Relaxed structures from a DFT study of these cases:
- an O vacancy with added H near the interface of Al2O3 on GaN(0001)
- an O vacancy near the interface of Al2O3 on GaN(0001)

They can include metastable forms and reference structures, such as a clean host or a free molecule. Learned potentials proposed many of the starting structures, and made any amorphous part.

A periodic cell (Al52Ga75H5N75O78, net moment 1 μB), relaxed in HSE06:
285
Lattice="11.4785 0 0 -0.4415 11.47 0 -0.3313 -0.3754 23.6772" pbc="T T T"
N 7.856 5.493 0.04
N 0.791 10.08 0.03
N 8.738 2.451 0.111
N 2.524 4.003 0.064
N 10.948 4.782 0.127
N 6.957 8.551 0.149
N 6.535 0.168 0.228
N 0.333 1.685 0.188
N 4.742 6.262 0.164
N 3.896 9.357 0.182
N 1.679 7.058 0.253
N 10.038 7.828 0.296
N 9.152 10.883 0.282
Ga 5.155 1.479 0.669
Ga 2.155 2.194 0.694
Ga 7.352 3.734 0.674
Ga 4.307 4.466 0.746
Ga 2.54 10.623 0.738
Ga 8.296 0.727 0.849
Ga 10.472 3.005 0.771
Ga 1.222 5.238 0.797
Ga 9.571 5.999 0.805
Ga 6.549 6.747 0.77
Ga 3.475 7.568 0.82
Ga 0.337 8.352 0.834
Ga 5.661 9.825 0.821
Ga 10.965 11.334 0.793
Ga 8.678 9.08 0.886
N 5.183 1.446 2.656
N 2.112 2.207 2.662
N 10.5 2.975 2.718
N 7.393 3.732 2.67
N 4.305 4.493 2.706
N 1.227 5.265 2.737
N 6.527 6.788 2.727
N 2.539 10.626 2.7
N 10.954 11.378 2.733
N 8.285 0.696 2.772
N 9.61 6.017 2.751
N 3.436 7.564 2.753
N 0.352 8.332 2.765
N 8.72 9.092 2.804
N 5.646 9.857 2.755
Ga 3.43 0.942 3.335
Ga 5.637 3.22 3.33
Ga 6.505 0.188 3.362
Ga 0.354 1.703 3.353
Ga 8.725 2.488 3.367
Ga 2.548 3.98 3.358
Ga 10.942 4.753 3.384
Ga 7.838 5.502 3.359
Ga 4.761 6.274 3.359
Ga 1.672 7.045 3.392
Ga 10.056 7.805 3.389
Ga 6.952 8.57 3.402
Ga 3.868 9.359 3.366
Ga 0.795 10.115 3.396
Ga 9.177 10.887 3.389
N 6.517 0.187 5.309
N 3.424 0.947 5.291
N 0.35 1.706 5.307
N 8.741 2.479 5.321
N 5.642 3.233 5.289
N 2.542 3.992 5.313
N 10.945 4.756 5.333
N 7.849 5.523 5.309
N 4.76 6.294 5.31
N 1.666 7.047 5.336
N 10.063 7.812 5.336
N 6.965 8.591 5.34
N 3.869 9.36 5.313
N 0.785 10.114 5.336
N 9.183 10.889 5.331
Ga 5.186 1.455 5.94
Ga 7.406 3.746 5.947
Ga 4.312 4.506 5.932
Ga 11.389 -0.072 5.973
Ga 8.289 0.689 5.952
Ga 2.106 2.213 5.971
Ga 10.51 2.974 5.976
Ga 1.226 5.266 5.988
Ga 9.613 6.027 5.964
Ga 6.531 6.801 5.952
Ga 3.433 7.572 5.951
Ga 0.348 8.326 5.981
Ga 8.745 9.099 5.963
Ga 5.635 9.874 5.953
Ga 2.55 10.638 5.957
N -0.08 -0.071 7.92
N 8.295 0.683 7.902
N 5.179 1.461 7.884
N 2.101 2.22 7.931
N 10.521 2.972 7.936
N 7.413 3.752 7.894
N 4.31 4.523 7.877
N 9.614 6.024 7.912
N 6.545 6.823 7.896
N 3.431 7.583 7.899
N 0.354 8.326 7.93
N 8.765 9.106 7.908
N 5.636 9.888 7.899
N 2.548 10.645 7.897
N 1.22 5.27 7.954
Ga 6.516 0.211 8.539
Ga 8.739 2.467 8.526
Ga 5.635 3.244 8.496
Ga 4.772 6.312 8.495
Ga 6.984 8.627 8.512
Ga 3.865 9.374 8.532
Ga 3.424 0.946 8.57
Ga 0.351 1.687 8.614
Ga 2.565 3.999 8.564
Ga 10.919 4.764 8.592
Ga 7.849 5.537 8.557
Ga 1.679 7.062 8.581
Ga 10.067 7.801 8.563
Ga 0.796 10.116 8.566
Ga 9.197 10.893 8.56
N 5.634 3.26 10.421
N 4.796 6.333 10.422
N 7 8.685 10.447
N 6.498 0.257 10.484
N 3.406 0.95 10.522
N 8.74 2.471 10.46
N 2.594 4.003 10.535
N 7.821 5.539 10.521
N 10.056 7.767 10.504
N 3.858 9.392 10.475
N 0.814 10.107 10.501
N 9.222 10.903 10.511
N 0.347 1.669 10.606
N 10.895 4.762 10.575
N 1.708 7.042 10.555
Ga 7.391 3.727 11.045
Ga 5.637 9.937 11.049
Ga 5.157 1.522 11.142
Ga 10.471 2.944 11.128
Ga 4.388 4.563 11.062
Ga 1.227 5.257 11.102
Ga 6.531 6.889 11.071
Ga 3.49 7.603 11.087
Ga 8.796 9.123 11.076
Ga 8.286 0.688 11.151
Ga 2.124 2.227 11.198
Ga 0.349 8.323 11.237
Ga 2.538 10.637 11.183
Ga -0.059 -0.163 11.254
Ga 9.551 6.04 11.254
H 8.332 0.653 12.693
O 6.645 7.422 12.836
O 4.828 1.856 12.935
O 7.304 3.33 12.862
O 4.827 4.73 12.915
O 1.11 4.989 12.931
O 3.954 7.513 12.876
O 9.14 8.99 12.933
O 5.355 10.025 12.871
O 1.82 2.384 13.056
O 10.367 2.936 13.068
O 9.061 6.146 13.123
O -0.262 10.805 13.091
O 2.558 10.85 13.078
Al 5.603 3.24 13.741
H 0.453 7.566 13.744
Al 8.202 7.695 13.675
Al 0.472 3.515 13.791
Al 5.34 8.418 13.799
Al 8.702 2.868 13.868
Al 4.169 6.07 13.872
Al 4.173 10.921 13.915
Al 10.516 9.403 14.101
Al 0.951 6.159 14.303
Al 1.144 11.195 14.288
Al 2.823 2.383 14.541
O 8.627 1.318 14.769
O -0.37 4.995 14.831
O 2.669 6 14.785
Al 9.333 5.694 14.881
O 6.999 8.655 14.858
O 5.515 0.464 15.042
O 4.144 3.492 15.01
O 5.164 6.892 15.04
O 4.265 9.435 14.96
O 9.605 7.604 15.096
O 3.019 0.726 15.228
O 0.401 0.787 15.213
O 6.633 2.957 15.238
O 8.893 4.003 15.158
O 0.666 9.658 15.183
O 9.424 10.297 15.27
Al 10.127 0.559 15.399
O 1.361 3.117 15.372
Al 6.999 1.175 15.614
O 7.558 5.948 15.738
Al 7.943 9.667 15.97
Al 6.533 7.344 16.127
Al 7.441 4.211 16.294
O 0.831 6.418 16.444
Al 4.478 0.828 16.513
Al 2.56 6.456 16.475
Al -0.148 4.995 16.61
Al 4.08 9.158 16.645
O 7.233 11.108 16.585
Al 0.635 1.974 16.668
Al 4.345 3.902 16.733
O 2.591 8.196 16.804
Al 0.984 9.091 16.828
O 10.313 1.503 16.855
O 9.806 5.821 16.994
Al 9.598 7.589 16.974
O 7.976 8.3 17.099
O 6.123 1.441 17.231
O 3.786 2.335 17.32
O 5.325 8.047 17.347
O 5.909 4.486 17.38
O 10.805 8.812 17.418
O 3.24 5.17 17.451
O 3.971 10.737 17.466
O 0.062 3.562 17.558
O 8.513 3.83 17.774
Al 7.116 0.369 18.102
O 1.487 1.372 18.144
Al 9.52 2.45 18.071
O 1.541 9.832 18.435
Al 9.06 5.36 18.708
O 8.477 1.169 18.779
Al 3.309 2.309 19.021
O 9.679 7.219 19.024
Al 5.063 7.673 19.066
Al 10.26 9.262 19.094
Al 1.519 -0.052 19.198
Al 5.883 4.633 19.205
O 8.677 10.101 19.35
O 5.893 10.779 19.264
O -0.644 10.987 19.28
Al 0.303 3.453 19.413
O 2.134 3.657 19.402
Al 2.919 5.306 19.371
O 4.639 6.009 19.423
O 1.624 6.627 19.355
O 3.724 8.794 19.408
Al 4.078 10.63 19.363
O 10.547 2.183 19.517
O 10.691 4.949 19.48
O 3.387 0.579 19.606
Al 1.92 8.433 19.623
Al 9.857 0.472 19.682
O 4.809 3.267 19.688
O 7.527 5.197 19.709
Al -0.228 6.659 19.841
O 6.485 8.09 19.94
Al 7.11 9.676 19.87
O 0.104 8.49 20.077
O 1.571 -0.31 21.121
O 6.731 2.086 21.348
O 0.52 3.615 21.323
O 3.022 5.157 21.294
O 3.959 10.597 21.32
O 9.316 0.612 21.412
O 2.028 8.614 21.449
O 3.395 2.274 21.536
O 5.794 4.77 21.534
Al 5.241 2.936 21.571
O 8.953 3.85 21.588
O 10.775 6.315 21.575
O 7.242 9.745 21.635
Al 3.152 0.439 21.669
Al 7.592 5.122 21.66
O 8.01 6.912 21.728
O 4.821 7.637 21.74
O 10.022 9.248 21.743
Al 2.23 3.642 21.847
Al 0.468 9.57 21.761
Al 8.344 2.124 21.905
Al 10.594 4.513 21.925
Al 6.622 8.061 21.893
Al 4.468 5.893 21.982
Al 3.645 8.984 22.007
Al 8.762 10.463 22.145
Al 9.613 7.52 22.152
H -0.024 1.292 22.847
H 6.241 -0.238 22.886
H 1.346 6.712 22.913
N 3.087 0.507 23.642
N 5.255 2.861 23.647

A periodic cell (Al52Ga75H5N75O78, net moment 1 μB), relaxed in HSE06:
285
Lattice="11.4785 0 0 -0.4415 11.47 0 -0.3313 -0.3754 23.6772" pbc="T T T"
N 3.452 0.909 -0.002
N 5.625 3.252 0.002
N 7.885 5.506 0.047
N 8.767 2.461 0.117
N 2.539 4.03 0.073
N 10.973 4.798 0.12
N 6.988 8.56 0.147
N 0.815 10.117 0.09
N 6.556 0.177 0.227
N 0.357 1.705 0.201
N 4.765 6.272 0.193
N 3.914 9.364 0.183
N 1.696 7.078 0.262
N 10.072 7.844 0.285
N 9.179 10.897 0.271
Ga 5.185 1.496 0.685
Ga 2.179 2.217 0.7
Ga 7.381 3.748 0.684
Ga 8.317 0.733 0.842
Ga 10.497 3.022 0.771
Ga 4.327 4.473 0.755
Ga 1.241 5.259 0.8
Ga 9.597 6.017 0.798
Ga 6.576 6.759 0.775
Ga 3.493 7.581 0.829
Ga 0.362 8.374 0.845
Ga 5.681 9.83 0.809
Ga 2.578 10.647 0.755
Ga 10.979 11.363 0.815
Ga 8.705 9.092 0.877
N 5.199 1.455 2.67
N 2.123 2.22 2.673
N 10.51 2.989 2.721
N 7.409 3.742 2.68
N 4.316 4.5 2.718
N 1.236 5.277 2.743
N 9.622 6.03 2.749
N 6.541 6.798 2.733
N 2.556 10.636 2.716
N 8.296 0.703 2.769
N 3.445 7.573 2.763
N 0.361 8.343 2.776
N 8.732 9.102 2.8
N 5.658 9.864 2.75
N 10.959 11.392 2.75
Ga 3.442 0.953 3.337
Ga 5.651 3.229 3.332
Ga 6.517 0.192 3.36
Ga 0.363 1.718 3.355
Ga 8.735 2.495 3.365
Ga 2.556 3.992 3.36
Ga 10.95 4.766 3.382
Ga 7.851 5.512 3.359
Ga 4.772 6.283 3.357
Ga 1.68 7.056 3.395
Ga 10.065 7.816 3.388
Ga 6.963 8.58 3.397
Ga 3.882 9.367 3.369
Ga 0.805 10.127 3.396
Ga 9.182 10.895 3.392
N 6.515 0.189 5.309
N 3.425 0.95 5.294
N 0.345 1.712 5.309
N 8.736 2.481 5.322
N 5.643 3.236 5.293
N 2.54 3.998 5.318
N 10.941 4.764 5.333
N 7.847 5.528 5.312
N 4.759 6.299 5.312
N 1.663 7.052 5.34
N 10.058 7.819 5.337
N 6.962 8.597 5.341
N 3.87 9.363 5.318
N 0.782 10.118 5.337
N 9.175 10.892 5.335
Ga 5.187 1.457 5.937
Ga 7.403 3.75 5.948
Ga 4.314 4.51 5.925
Ga 6.528 6.806 5.949
Ga 3.43 7.575 5.948
Ga 11.382 -0.069 5.963
Ga 8.281 0.693 5.952
Ga 2.104 2.214 5.96
Ga 10.503 2.98 5.965
Ga 1.221 5.272 5.983
Ga 9.608 6.033 5.961
Ga 0.343 8.331 5.977
Ga 8.738 9.103 5.963
Ga 5.633 9.879 5.955
Ga 2.548 10.639 5.952
N -0.102 -0.074 7.91
N 8.272 0.684 7.905
N 5.168 1.458 7.883
N 2.088 2.212 7.918
N 10.5 2.974 7.923
N 7.398 3.753 7.9
N 4.305 4.52 7.871
N 9.595 6.027 7.91
N 6.529 6.824 7.897
N 3.414 7.578 7.898
N 0.336 8.324 7.928
N 8.743 9.104 7.911
N 5.62 9.892 7.904
N 2.531 10.637 7.893
N 1.205 5.269 7.953
Ga 8.723 2.465 8.523
Ga 5.621 3.237 8.496
Ga 2.559 3.99 8.531
Ga 4.756 6.31 8.49
Ga 6.96 8.627 8.515
Ga 3.849 9.368 8.527
Ga 9.174 10.893 8.549
Ga 6.495 0.212 8.553
Ga 3.414 0.935 8.551
Ga 0.329 1.688 8.582
Ga 10.896 4.762 8.575
Ga 7.831 5.539 8.556
Ga 1.661 7.064 8.576
Ga 10.048 7.801 8.558
Ga 0.775 10.114 8.555
N 5.61 3.243 10.429
N 4.766 6.326 10.418
N 6.458 0.262 10.511
N 3.386 0.925 10.502
N 8.719 2.465 10.459
N 2.587 3.979 10.494
N 7.792 5.535 10.526
N 10.022 7.766 10.501
N 6.956 8.681 10.454
N 3.828 9.375 10.467
N 0.775 10.103 10.491
N 9.182 10.9 10.498
N 0.311 1.67 10.561
N 10.862 4.758 10.561
N 1.671 7.033 10.56
Ga 7.37 3.717 11.037
Ga 4.366 4.555 11.048
Ga 1.209 5.22 11.028
Ga 2.094 2.201 11.13
Ga 10.45 2.94 11.12
Ga 6.496 6.881 11.076
Ga 3.458 7.592 11.086
Ga 8.751 9.121 11.055
Ga 5.594 9.936 11.07
Ga -0.098 -0.148 11.217
Ga 8.257 0.686 11.159
Ga 5.101 1.522 11.161
Ga 9.524 6.039 11.248
Ga 0.307 8.323 11.234
Ga 2.506 10.614 11.16
H 8.318 0.643 12.701
O 7.285 3.284 12.849
O 1.169 4.809 12.842
O 4.839 4.743 12.895
O 6.59 7.392 12.852
O 3.907 7.498 12.884
O 9.04 8.989 12.916
O 5.276 10.028 12.886
O 4.658 1.944 12.966
O 1.808 2.23 12.979
O 2.499 10.78 13.046
O 10.378 2.897 13.069
O 9.068 6.152 13.124
O -0.364 10.889 13.066
H 0.512 7.427 13.507
Al 5.611 3.263 13.746
Al 8.152 7.665 13.687
Al 0.534 3.369 13.758
Al 5.287 8.427 13.804
Al 8.701 2.858 13.872
Al 4.159 6.052 13.862
Al 10.399 9.465 14.014
Al 4.08 10.921 13.977
Al 0.999 6.042 14.075
Al 1.099 11.125 14.238
Al 2.982 2.277 14.345
O 8.657 1.32 14.791
O -0.265 5.001 14.833
O 2.63 5.964 14.766
Al 9.383 5.717 14.89
O 6.949 8.647 14.856
O 0.561 9.457 14.94
O 5.552 0.47 15.008
O 4.169 3.496 14.986
O 4.22 9.422 14.979
O 3.119 0.624 15.123
O 8.903 4.041 15.113
O 5.094 6.876 15.071
O 9.583 7.616 15.1
O 6.668 2.952 15.216
O 0.465 0.646 15.322
O 1.468 2.978 15.265
O 9.379 10.316 15.26
Al 10.166 0.565 15.428
Al 7.023 1.167 15.62
O 7.536 5.973 15.73
Al 7.9 9.672 15.957
Al 6.484 7.346 16.132
Al 7.444 4.23 16.258
Al 2.617 6.486 16.443
Al 0.778 8.482 16.376
Al 4.505 0.834 16.502
O 0.819 6.618 16.468
Al -0.087 5.079 16.604
O 7.203 11.102 16.594
Al 0.728 2.001 16.664
Al 4.327 3.904 16.705
Al 4.037 9.186 16.67
O 10.364 1.634 16.8
O 2.534 8.245 16.788
O 9.821 5.81 16.909
Al 9.517 7.573 17.026
O 7.921 8.317 17.1
O 6.127 1.454 17.22
O 3.781 2.332 17.296
O 5.906 4.476 17.343
O 5.278 8.044 17.347
O 3.229 5.186 17.416
O 10.816 8.799 17.356
O 0.292 3.66 17.49
O 3.955 10.762 17.454
O 8.512 3.832 17.734
Al 9.451 2.416 18.047
Al 7.038 0.331 18.122
O 1.489 1.46 18.227
O 8.465 1.113 18.741
Al 9.075 5.327 18.696
O 9.646 7.148 18.934
Al 3.366 2.359 19.021
Al 10.339 9.34 19.025
O 1.937 10.032 18.955
Al 5.119 7.64 19.079
Al 5.913 4.609 19.171
O -0.589 11.033 19.238
Al 1.563 0.063 19.337
Al 0.366 3.436 19.344
O 8.724 10.091 19.349
Al 3.797 10.543 19.345
O 5.83 10.715 19.255
O 10.53 2.216 19.447
O 2.205 3.692 19.44
O 10.727 4.933 19.405
Al 2.949 5.341 19.397
O 4.687 5.969 19.394
O 1.641 6.615 19.359
O 3.77 8.642 19.512
Al 9.875 0.478 19.662
O 3.413 0.722 19.716
O 4.868 3.258 19.687
O 7.548 5.162 19.703
Al 1.935 8.422 19.704
Al -0.226 6.649 19.785
Al 7.115 9.68 19.846
O 6.548 8.064 19.938
O 0.097 8.457 19.95
O 1.512 -0.159 21.259
O 0.546 3.611 21.296
O 3.048 5.208 21.317
O 3.87 10.579 21.317
O 9.354 0.626 21.394
O 6.763 2.097 21.367
O 10.786 6.307 21.524
O 1.961 8.61 21.527
O 3.46 2.346 21.628
Al 5.274 2.951 21.592
O 8.984 3.855 21.585
O 5.821 4.778 21.568
O 7.291 9.745 21.617
Al 3.179 0.505 21.699
Al 7.619 5.126 21.662
O 8.055 6.914 21.728
Al 2.256 3.679 21.845
O 4.859 7.636 21.769
O 10.104 9.272 21.751
Al 8.376 2.134 21.913
Al 10.629 4.511 21.913
Al 6.66 8.065 21.884
Al 0.501 9.674 21.851
Al 4.503 5.901 22.017
Al 3.633 8.965 21.995
Al 9.664 7.53 22.138
Al 8.806 10.47 22.129
H 6.257 -0.22 22.885
H 0.015 1.296 22.86
H 1.366 6.743 22.922

A periodic cell (Al52Ga75H5N75O78, charge -1), relaxed in HSE06:
285
Lattice="11.4785 0 0 -0.4415 11.47 0 -0.3313 -0.3754 23.6772" pbc="T T T"
N 5.632 3.246 0.004
N 7.897 5.501 0.043
N 8.778 2.452 0.112
N 2.548 4.018 0.084
N 10.985 4.795 0.089
N 6.996 8.554 0.135
N 0.821 10.124 0.102
N 6.566 0.171 0.219
N 0.366 1.698 0.198
N 4.776 6.266 0.189
N 3.919 9.362 0.163
N 1.706 7.075 0.251
N 10.084 7.841 0.27
N 9.185 10.886 0.264
Ga 5.195 1.489 0.68
Ga 2.188 2.206 0.704
Ga 7.396 3.741 0.674
Ga 8.329 0.725 0.835
Ga 10.51 3.023 0.754
Ga 4.337 4.47 0.753
Ga 1.246 5.255 0.786
Ga 9.615 6.011 0.778
Ga 6.588 6.753 0.764
Ga 3.505 7.579 0.815
Ga 0.372 8.37 0.835
Ga 5.688 9.821 0.793
Ga 2.591 10.642 0.752
Ga 10.981 11.362 0.816
Ga 8.715 9.081 0.866
N 5.215 1.446 2.667
N 2.139 2.208 2.675
N 10.53 2.981 2.709
N 7.427 3.733 2.672
N 4.333 4.492 2.714
N 1.252 5.271 2.732
N 9.642 6.023 2.733
N 6.559 6.791 2.724
N 5.673 9.856 2.738
N 2.573 10.629 2.712
N 10.973 11.386 2.749
N 8.314 0.692 2.764
N 3.463 7.568 2.751
N 0.379 8.338 2.766
N 8.75 9.094 2.791
Ga 3.46 0.943 3.34
Ga 5.669 3.22 3.327
Ga 7.872 5.505 3.347
Ga 4.79 6.277 3.346
Ga 6.534 0.183 3.354
Ga 0.378 1.709 3.356
Ga 8.755 2.487 3.355
Ga 2.572 3.984 3.351
Ga 10.967 4.758 3.373
Ga 1.698 7.049 3.385
Ga 10.083 7.807 3.378
Ga 6.982 8.573 3.388
Ga 3.899 9.361 3.364
Ga 0.823 10.12 3.393
Ga 9.201 10.885 3.393
N 6.54 0.179 5.303
N 3.447 0.936 5.296
N 0.369 1.696 5.31
N 8.762 2.471 5.31
N 5.667 3.225 5.286
N 2.563 3.985 5.306
N 10.963 4.752 5.323
N 7.874 5.519 5.298
N 4.785 6.29 5.298
N 1.688 7.043 5.328
N 10.084 7.808 5.324
N 6.989 8.589 5.331
N 3.891 9.359 5.312
N 0.807 10.108 5.332
N 9.206 10.881 5.337
Ga 8.309 0.683 5.945
Ga 5.209 1.446 5.937
Ga 7.43 3.741 5.938
Ga 4.337 4.502 5.914
Ga 6.555 6.796 5.937
Ga 3.458 7.567 5.937
Ga 5.658 9.868 5.949
Ga -0.063 -0.085 5.983
Ga 2.128 2.204 5.961
Ga 10.529 2.967 5.963
Ga 1.246 5.259 5.971
Ga 9.635 6.027 5.956
Ga 0.366 8.323 5.973
Ga 8.768 9.089 5.963
Ga 2.566 10.628 5.967
N -0.053 -0.098 7.935
N 8.307 0.674 7.893
N 5.191 1.446 7.881
N 2.119 2.2 7.914
N 10.532 2.954 7.918
N 7.431 3.743 7.885
N 4.331 4.512 7.857
N 1.234 5.25 7.93
N 9.628 6.021 7.901
N 6.564 6.812 7.88
N 3.455 7.573 7.877
N 0.367 8.309 7.912
N 8.785 9.087 7.906
N 5.652 9.878 7.894
N 2.548 10.623 7.911
Ga 6.53 0.199 8.537
Ga 8.754 2.455 8.521
Ga 5.651 3.233 8.483
Ga 2.587 3.978 8.53
Ga 7.866 5.53 8.548
Ga 4.791 6.301 8.476
Ga 1.696 7.052 8.55
Ga 7 8.613 8.503
Ga 3.879 9.361 8.527
Ga 9.208 10.879 8.544
Ga 3.434 0.926 8.57
Ga 0.369 1.677 8.597
Ga 10.925 4.75 8.562
Ga 10.098 7.788 8.588
Ga 0.806 10.064 8.624
N 5.644 3.248 10.406
N 4.816 6.317 10.399
N 7.007 8.669 10.436
N 6.505 0.244 10.481
N 3.406 0.922 10.522
N 8.75 2.458 10.455
N 2.617 3.966 10.49
N 10.892 4.745 10.532
N 7.832 5.528 10.509
N 1.738 7.005 10.484
N 10.085 7.754 10.522
N 3.863 9.374 10.467
N 9.221 10.892 10.485
N 0.359 1.664 10.579
N 0.804 10.003 10.574
Ga 7.398 3.718 11.031
Ga 4.391 4.553 11.04
Ga 1.243 5.226 10.982
Ga 3.493 7.574 11.048
Ga 8.811 9.104 11.045
Ga 5.641 9.919 11.039
Ga 8.296 0.673 11.144
Ga 5.159 1.511 11.134
Ga 10.483 2.938 11.119
Ga 6.541 6.873 11.066
Ga -0.051 -0.171 11.193
Ga 2.132 2.213 11.196
Ga 2.525 10.605 11.19
Ga 9.56 6.034 11.252
Ga 0.388 8.146 11.473
H 8.349 0.648 12.687
O 1.115 4.991 12.811
O 6.625 7.404 12.83
O 4.829 1.885 12.912
O 7.294 3.357 12.852
O 4.767 4.739 12.898
O 3.901 7.485 12.852
O 9.09 9.018 12.914
O 5.329 9.999 12.856
O 1.811 2.423 13.045
O -0.334 10.969 13.039
O 10.368 2.996 13.06
O 9.066 6.158 13.115
O 2.532 10.873 13.085
Al 5.583 3.27 13.722
Al 8.18 7.697 13.685
Al 0.47 3.6 13.785
Al 5.293 8.38 13.78
Al 8.696 2.898 13.853
Al 4.046 6.046 13.875
Al 0.874 6.377 13.888
Al 4.155 10.891 13.901
Al 10.431 9.598 13.992
Al 1.54 -0.213 14.282
Al 2.782 2.426 14.547
O 2.479 6.084 14.74
O 8.587 1.358 14.765
O -0.294 5.173 14.788
H 0.389 7.543 14.849
O 6.918 8.645 14.849
Al 9.331 5.728 14.905
O 4.213 9.411 14.929
O 5.459 0.468 15.024
O 4.102 3.552 14.992
O 5.071 6.857 15.022
O 0.524 9.686 15.006
O 8.901 4.031 15.137
O 9.442 7.596 15.126
O 0.348 0.815 15.236
O 2.954 0.777 15.235
O 6.597 2.971 15.225
O 9.328 10.345 15.223
Al 10.071 0.594 15.419
O 1.318 3.154 15.353
Al 6.95 1.18 15.608
O 7.473 5.942 15.744
Al 7.875 9.661 15.951
Al 6.437 7.334 16.113
Al 0.687 8.401 16.244
Al 7.422 4.218 16.275
Al 4.42 0.83 16.505
Al 2.487 6.438 16.475
Al -0.128 5.046 16.582
Al 3.955 9.155 16.61
O 7.178 11.114 16.565
Al 0.594 2.003 16.682
Al 4.339 3.923 16.72
O 2.451 8.225 16.71
O 10.263 1.516 16.879
O 9.755 5.771 16.901
O 0.792 6.475 16.914
Al 9.446 7.537 17.036
O 7.855 8.318 17.118
O 6.07 1.434 17.218
O 3.759 2.361 17.309
O 5.206 8.025 17.319
O 10.742 8.777 17.286
O 5.905 4.467 17.378
O 3.255 5.194 17.418
O 3.894 10.733 17.423
O 0.081 3.597 17.513
O 8.469 3.802 17.758
Al 7.01 0.321 18.105
Al 9.417 2.405 18.094
O 1.414 1.47 18.218
Al 9.068 5.301 18.694
O 8.407 1.102 18.787
O 9.617 7.1 18.924
Al 3.383 2.383 19.037
Al 10.345 9.338 18.955
O 1.928 10.04 18.988
Al 5.088 7.635 19.055
Al 5.914 4.612 19.192
O 5.806 10.681 19.221
O -0.6 11.02 19.235
Al 1.543 0.075 19.327
Al 0.34 3.387 19.346
O 8.72 10.07 19.322
Al 3.764 10.529 19.319
O 2.184 3.69 19.407
Al 2.943 5.334 19.409
O 4.683 5.964 19.422
O 10.488 2.183 19.498
O 10.699 4.891 19.471
O 1.67 6.599 19.478
O 3.747 8.63 19.534
Al 9.846 0.444 19.655
O 3.391 0.732 19.69
O 4.873 3.256 19.708
O 7.548 5.15 19.721
Al -0.218 6.626 19.741
Al 1.905 8.413 19.706
Al 7.107 9.656 19.809
O 6.524 8.046 19.921
O 0.075 8.428 19.871
O 1.497 -0.13 21.266
O 0.558 3.569 21.302
O 3.066 5.162 21.333
O 3.86 10.586 21.302
O 9.345 0.599 21.397
O 6.761 2.079 21.382
O 10.806 6.314 21.512
O 1.928 8.639 21.531
O 3.463 2.334 21.626
Al 5.28 2.946 21.601
O 8.983 3.841 21.589
O 5.833 4.769 21.578
O 7.297 9.726 21.588
Al 3.175 0.504 21.688
Al 7.63 5.12 21.656
O 8.064 6.913 21.721
O 10.128 9.273 21.747
O 4.854 7.63 21.774
Al 8.383 2.118 21.902
Al 2.256 3.658 21.862
Al 10.637 4.51 21.858
Al 6.659 8.053 21.864
Al 0.498 9.711 21.872
Al 4.51 5.892 22.008
Al 3.621 8.963 21.963
Al 9.682 7.527 22.116
Al 8.806 10.45 22.12
H 6.267 -0.219 22.877
H 0.033 1.288 22.856
H 1.368 6.74 22.911
N 3.13 0.529 23.673
